DFT results

At the RPBE//rev-vdW-DF2 level, the reaction MoCp2Cl2* → Mo(cyclo[CCHCHCHCH])CpCl2* + H* on Mo(110) (remark: it probably has a faster way to split; no saddle, as the path falls straight to the products; further bonds break past the saddle) shows an energy of the highest point on the proposed path relative to the adsorbed reactant of 0.20 eV and an apparent activation energy along the proposed path, relative to the reactant in the gas phase of -0.72 eV.